DFT results

Task: estimate the DFT-r2SCAN result for Ga4TiIr5O20 (space group Cmmm).
Answer: density ρ 8.52 g/cc, cohesive energy E$_c$ 5.09 eV/atom and DOS at the Fermi level 0.214 per eV per atom

Task: estimate the DFT-r2SCAN result for rhombohedral Ti$_8$C$_4$N (space group R-3m).
Answer: density ρ 4.67 g/cc, formation energy ΔE$_{cp}$ relative to the most competing phases 15 meV atom⁻¹, cohesive energy E$_c$ 6.60 eV/atom and DOS at the Fermi level 0.39 per eV per atom

Task: estimate the DFT-r2SCAN result for monoclinic Gd$_2$MoO$_6$.
Answer: density ρ 7.06 g/cc, formation energy ΔE$_{cp}$ relative to the most competing phases -51 meV atom⁻¹ and cohesive energy E$_c$ 6.56 eV/atom

Task: estimate the DFT-r2SCAN result for rhombohedral NdMo$_6$O$_2$S$_6$ (space group R-3).
Answer: density ρ 6.07 g/cc, formation energy ΔE$_{cp}$ relative to the most competing phases 47 meV atom⁻¹ and DOS at the Fermi level 0.40 per eV per atom

Task: estimate the DFT-r2SCAN result for cubic lithium magnesium rhodium silicide (LiMgRhSi) (space group F-43m).
Answer: density ρ 4.96 g/cc, formation energy ΔE$_{cp}$ relative to the most competing phases 91 meV atom⁻¹, cohesive energy E$_c$ 3.88 eV/atom and DOS at the Fermi level 0.40 per eV per atom

Task: estimate the DFT-r2SCAN result for orthorhombic intermetallic Cs$_2$CuBi (space group Cmcm).
Answer: density ρ 5.25 g/cc and cohesive energy E$_c$ 2.21 eV/atom

Q: What does r²SCAN+rVV10 give for orthorhombic sodium bismuth titanium oxide (NaBiTiO$_4$) (space group Pbcm)?
A: The density ρ is 6.08 g/cc, the formation energy ΔE$_{cp}$ relative to the most competing phases is 71 meV atom⁻¹ and the cohesive energy E$_c$ is 5.16 eV/atom.

Q: What does r²SCAN+rVV10 give for Be2SnSiAs4 (space group Pc)?
A: The density ρ is 4.73 g/cc, the formation energy ΔE$_{cp}$ relative to the most competing phases is 21 meV atom⁻¹ and the cohesive energy E$_c$ is 3.79 eV/atom.

Task: estimate the r²SCAN+rVV10 result for tetragonal LiSc$_2$Zr$_3$Ni$_4$CuPb$_2$Sn$_3$ (space group I-4m2).
Answer: density ρ 8.08 g/cc and cohesive energy E$_c$ 4.90 eV/atom

Task: estimate the DFT-r2SCAN result for NaBeN (space group I41/acd).
Answer: density ρ 2.36 g/cc, formation energy ΔE$_{cp}$ relative to the most competing phases -46 meV atom⁻¹ and cohesive energy E$_c$ 3.97 eV/atom

Q: What does r²SCAN+rVV10 give for cubic calcium ruthenium hydride (Ca$_2$RuH$_6$) (space group Fm-3m)?
A: The density ρ is 3.40 g/cc, the formation energy ΔE$_{cp}$ relative to the most competing phases is -257 meV atom⁻¹ and the cohesive energy E$_c$ is 3.52 eV/atom.
Measurements on it find a density of 3.32 g/cm³ (fluorite-type metal lattice).

Task: estimate the DFT-r2SCAN result for Y2Mn2O7 (space group Fd-3m).
Answer: density ρ 5.47 g/cc, formation energy ΔE$_{cp}$ relative to the most competing phases -76 meV atom⁻¹ and cohesive energy E$_c$ 6.09 eV/atom

Task: estimate the r²SCAN+rVV10 result for orthorhombic (As$_4$S$_4$)(S$_8$)$_4$ (space group C222).
Answer: density ρ 2.25 g/cc, formation energy ΔE$_{cp}$ relative to the most competing phases 33 meV atom⁻¹ and cohesive energy E$_c$ 3.09 eV/atom

Q: What does r²SCAN+rVV10 give for Cu4TeS (space group C2221)?
A: The density ρ is 6.87 g/cc, the formation energy ΔE$_{cp}$ relative to the most competing phases is 99 meV atom⁻¹ and the cohesive energy E$_c$ is 3.73 eV/atom.

Q: What does DFT-r2SCAN give for tetragonal Ca$_3$Zn$_2$Ta$_2$SiO$_{12}$ (space group I4$_1$/acd)?
A: The density ρ is 5.68 g/cc, the formation energy ΔE$_{cp}$ relative to the most competing phases is -4 meV atom⁻¹ and the cohesive energy E$_c$ is 6.17 eV/atom.

Task: estimate the DFT-r2SCAN result for Re16CuB24 (space group P-3m1).
Answer: density ρ 13.57 g/cc, cohesive energy E$_c$ 6.90 eV/atom and DOS at the Fermi level 0.273 per eV per atom

Task: estimate the DFT-r2SCAN result for monoclinic Na$_{23}$Ag(CN$_2$)$_{12}$ (space group Cm).
Answer: density ρ 2.42 g/cc, formation energy ΔE$_{cp}$ relative to the most competing phases 21 meV atom⁻¹ and cohesive energy E$_c$ 4.43 eV/atom

Q: What does DFT-r2SCAN give for Ga3AlN4 (space group Pmn21)?
A: The density ρ is 5.45 g/cc and the cohesive energy E$_c$ is 4.80 eV/atom.

Q: What does DFT-r2SCAN give for Hf3NbCo8 (space group R3m)?
A: The density ρ is 11.31 g/cc, the formation energy ΔE$_{cp}$ relative to the most competing phases is 46 meV atom⁻¹, the cohesive energy E$_c$ is 5.48 eV/atom and the DOS at the Fermi level is 0.66 per eV per atom.

Q: What does DFT-r2SCAN give for BePtBr6 (space group Ibam)?
A: The density ρ is 4.28 g/cc, the formation energy ΔE$_{cp}$ relative to the most competing phases is 38 meV atom⁻¹ and the cohesive energy E$_c$ is 2.79 eV/atom.

Task: estimate the r²SCAN+rVV10 result for tetragonal copper magnesium oxide (Cu$_4$MgO$_5$) (space group I4/m).
Answer: density ρ 6.09 g/cc and cohesive energy E$_c$ 4.38 eV/atom

Task: estimate the DFT-PBEsol result for tetragonal intermetallic MgPt$_4$In (space group I4/mmm).
Answer: density ρ 16.13 g/cc, formation energy ΔE$_{cp}$ relative to the most competing phases 88 meV atom⁻¹ and DOS at the Fermi level 0.82 per eV per atom

Q: What does DFT-r2SCAN give for TiMoN2 (space group Pnma)?
A: The density ρ is 7.39 g/cc, the formation energy ΔE$_{cp}$ relative to the most competing phases is 60 meV atom⁻¹, the cohesive energy E$_c$ is 6.16 eV/atom and the DOS at the Fermi level is 0.16 per eV per atom.

Q: What does DFT-r2SCAN give for hexagonal intermetallic Mg$_2$Ru (space group P-62m)?
A: The density ρ is 4.93 g/cc, the cohesive energy E$_c$ is 3.18 eV/atom and the DOS at the Fermi level is 0.338 per eV per atom.

Q: What does DFT-r2SCAN give for monoclinic CaGeSiO$_5$ (space group C2/c)?
A: The density ρ is 4.24 g/cc and the cohesive energy E$_c$ is 5.85 eV/atom.

Task: estimate the DFT-r2SCAN result for orthorhombic beryllium aluminum oxide (BeAl$_2$O$_4$) (space group Pnma).
Answer: density ρ 3.71 g/cc, formation energy ΔE$_{cp}$ relative to the most competing phases -16 meV atom⁻¹ and cohesive energy E$_c$ 6.42 eV/atom
As measured, it has a density of 3.73 g/cm³ (chrysoberyl, from specific gravity).

Q: What does DFT-r2SCAN give for Ga2Al2GeSb2Te (space group P222)?
A: The density ρ is 4.74 g/cc, the formation energy ΔE$_{cp}$ relative to the most competing phases is 11 meV atom⁻¹ and the cohesive energy E$_c$ is 3.26 eV/atom.

Q: What does DFT-PBEsol give for orthorhombic praseodymium palladium tin oxide (Pr$_2$PdSnO$_7$) (space group Imma)?
A: The density ρ is 7.05 g/cc.

Task: estimate the DFT-r2SCAN result for RhCu9Al8 (space group P2/c).
Answer: density ρ 6.40 g/cc, formation energy ΔE$_{cp}$ relative to the most competing phases 24 meV atom⁻¹, cohesive energy E$_c$ 4.17 eV/atom and DOS at the Fermi level 0.22 per eV per atom

Task: estimate the r²SCAN+rVV10 result for rock-salt BaTe (space group Fm-3m).
Answer: density ρ 5.08 g/cc and cohesive energy E$_c$ 4.46 eV/atom
Experiment gives it a density of 5.13 g/cm³ (298 K) and a cohesive energy of 707 kJ/mol (heats of formation).

Task: estimate the DFT-r2SCAN result for cubic intermetallic PdCuAl$_2$ (space group Fm-3m).
Answer: density ρ 6.84 g/cc, formation energy ΔE$_{cp}$ relative to the most competing phases 23 meV atom⁻¹, cohesive energy E$_c$ 4.36 eV/atom and DOS at the Fermi level 0.20 per eV per atom

Q: What does DFT-r2SCAN give for Hf2OsC (space group R-3m)?
A: The density ρ is 15.32 g/cc, the cohesive energy E$_c$ is 7.66 eV/atom and the DOS at the Fermi level is 0.59 per eV per atom.